| compound | space group | case | method | remark | result |
|---|---|---|---|---|---|
| Mg1 Sr2 Zn1 | P4/mmm, tetragonal | +1.12% shear strain between [100] and [001] | PET-OMat-S (machine-learned potential) | - | lowest ω_opt(Γ) (< 0 if imaginary) 73.77 cm^-1 |
| Ge1 S2 Sb2 Te2 | R3m, rhombohedral | - | r2SCAN+rVV10 | - | lowest ω_opt(Γ) (< 0 if imaginary) 26.28 cm^-1 |
| Cd2 Hg1 Se3 | Cc, monoclinic | -1.5% biaxial strain in the (001) plane | DFT-r2SCAN | without LO-TO splitting | top zone-centre optical mode 193 cm^-1 |
| Sc3In3Ga2N8 | P2/m | -2.4% biaxial strain in the (010) plane | PET-OMat-S+D3(BJ) (machine-learned potential) | - | volume per atom 11.1 Å³ per atom |
| Ge2 Hf2 Nb1 Ta1 | Immm, orthorhombic | - | WC | - | density of states within about 0.4 eV of the Fermi energy 0.489 states/eV per atom |
| In2 Pb1 Rb2 Sn1 | P4mm, tetragonal | - | HISS | - | volume per atom 36.6 Å³ per atom |
| Ir2MnAl | P4/mmm | - | PET-OMat-S (machine-learned potential) | - | lowest ω_opt(Γ) (< 0 if imaginary) 106.6 cm^-1 |
| Cu1 Ni1 Ru1 | I4mm, tetragonal | - | optB88-vdW | - | ΔHf 0.18 eV/atom |